First-principles data

According to BEEF-vdW on rev-vdW-DF2 geometries, an ordered monolayer of the phosphonic acid C18H39O3P (R-PO(OH)2 → RPO3* + H2, R = octadecyl) on pristine Ta(110) (molecular coverage 5.21 nm⁻², 2 per periodic cell) (remark: this kind of calculation missed its lab check; such changes were mostly too negative) has a change in work function after coating (Δφ) of -2.84 eV. At the r2SCAN+rVV10 on rev-vdW-DF2 geometries level, an ordered monolayer of the aminosilane C22H49NSi (O-H* + R-SiMe2(NMe2) → O-SiMe2R* + HNMe2, R = octadecyl) on hydroxylated wurtzite ZnO(0001), with 5.6 bridging OH per nm² (molecular coverage 2.77 nm⁻², 1 per periodic cell) (remark: this kind of calculation missed its lab check; the polar slab has an unscreened field; such changes were mostly too negative) shows a work function change upon coating (vacuum level shift, no band bending) of 0.82 eV. At the r2SCAN+rVV10 on rev-vdW-DF2 geometries level, an ordered monolayer of the carboxylic acid C9H18O2 (R-COOH → RCOO* + ½ H2, R = octyl) on pristine Rh(111) (molecular coverage 5.36 nm⁻², 1 per periodic cell) (remark: this kind of calculation missed its lab check; such changes were mostly too negative) shows a change in work function after coating (Δφ) of -1.71 eV. According to rev-vdW-DF2, an ordered monolayer of the phosphonic acid C11H23O3P (R-PO(OH)2 → RPO3H* + ½ H2, R = undec-10-enyl) on pristine Cu(100) (molecular coverage 5.26 nm⁻², 2 per periodic cell) (remark: this kind of calculation missed its lab check; such changes were mostly too negative; a proton has passed between the heads, so the equation gives their average form) has a change in work function after coating (Δφ) of -0.56 eV. At the optB88-vdW on rev-vdW-DF2 geometries level, an ordered monolayer of the phosphonic acid C12H11O3P (R-PO(OH)2 → RPO3H* + ½ H2, R = biphenyl-4-yl) on pristine Al(111) (molecular coverage 4.84 nm⁻², 2 per periodic cell) (remark: this kind of calculation missed its lab check; such changes were mostly too negative; noisy by about 0.05 eV; a thicker slab binds a little more weakly) shows a change in work function after coating (Δφ) of -2.05 eV. At the r2SCAN+rVV10 on rev-vdW-DF2 geometries level, an ordered monolayer of the alcohol C10H5F17O (R-OH → RO* + H*, R = 1H,1H,2H,2H-perfluorodecyl, H* on a surface anion) on bare tetragonal SrTiO3(001), TiO2-ended (molecular coverage 3.3 nm⁻², 1 per periodic cell) (remark: this kind of calculation missed its lab check; such changes were mostly too negative) shows a work function change upon coating (vacuum level shift, no band bending) of 0.60 eV. At the rev-vdW-DF2 level, an ordered monolayer of the thiol C2H6S (R-SH → RS* + H*, R = ethyl, H* on a surface anion) on unmodified GaN (10-10) surface (molecular coverage 2.43 nm⁻², 2 per periodic cell) (remark: this kind of calculation missed its lab check; such changes were mostly too negative) shows a work function change upon coating (vacuum level shift, no band bending) of -0.76 eV. According to BEEF-vdW on rev-vdW-DF2 geometries, an ordered monolayer of the phosphonic acid C12H27O3P (R-PO(OH)2 → RPO3H* + ½ H2, R = dodecyl) on pristine Ru(0001) (molecular coverage 3.97 nm⁻², 1 per periodic cell) (remark: this kind of calculation missed its lab check; such changes were mostly too negative) has a change in work function after coating (Δφ) of -2.38 eV. At the optB88-vdW on rev-vdW-DF2 geometries level, an ordered monolayer of the phosphonic acid C7H9O3P (R-PO(OH)2 → RPO3H* + ½ H2, R = benzyl) on pristine Ni(111) (molecular coverage 4.81 nm⁻², 2 per periodic cell) (remark: this kind of calculation missed its lab check; such changes were mostly too negative; noisy by about 0.05 eV) shows a change in work function after coating (Δφ) of -1.02 eV. At the BEEF-vdW on rev-vdW-DF2 geometries level, an ordered monolayer of the carboxylic acid C11H5F17O2 (R-COOH → RCOO* + ½ H2, R = 1H,1H,2H,2H-perfluorodecyl) on unmodified RuAl (110) surface (molecular coverage 2.66 nm⁻², 1 per periodic cell) (remark: this kind of calculation missed its lab check; r2SCAN+rVV10's magnetism here may be an artefact; such changes were mostly too negative) shows a change in work function after coating (Δφ) of -0.38 eV. According to rev-vdW-DF2, an ordered monolayer of the phosphonic acid C2H7O3P (R-PO(OH)2 → RPO3H* + ½ H2, R = ethyl) on pristine Pt(111) (molecular coverage 4.28 nm⁻², 2 per periodic cell) (remark: this kind of calculation missed its lab check; such changes were mostly too negative) has a change in work function after coating (Δφ) of -2.09 eV. At the optB88-vdW on rev-vdW-DF2 geometries level, an ordered monolayer of the carboxylic acid C8H8O2 (R-COOH → RCOO* + ½ H2, R = benzyl) on pristine Au(111) (molecular coverage 3.43 nm⁻², 1 per periodic cell) (remark: this kind of calculation missed its lab check; such changes were mostly too negative; noisy by about 0.05 eV; without the herringbone reconstruction) shows a change in work function after coating (Δφ) of -0.59 eV. According to r2SCAN+rVV10 on rev-vdW-DF2 geometries, an ordered monolayer of the amine C12H27N (R-NH2 → RNH2*, R = dodecyl) on bare CoSi2(111), ending in a Si-Co-Si trilayer (4.1 molecules per nm², 2 per cell) (remark: this kind of calculation missed its lab check; such changes were mostly too negative; not every molecule is bonded to the surface) has a change in work function after coating (Δφ) of -2.51 eV. According to optB88-vdW on rev-vdW-DF2 geometries, an ordered monolayer of the carboxylic acid C12H24O2 (R-COOH → RCOO* + H*, R = undecyl, H* on a surface anion) on uncoated rutile-phase TiO2(110) (molecular coverage 5.23 nm⁻², 2 per periodic cell) (remark: this kind of calculation missed its lab check; sensitive to the slab's thickness; such changes were mostly too negative; not every molecule is bonded to the surface; protons moved, so the layer isn't quite the equation's product) has a work function change upon coating (vacuum level shift, no band bending) of -2.04 eV.